TiCrNb2N4 [P3m1], at 2.5 GPa / GGA-PBEsol / net moment 0.25 μB/atom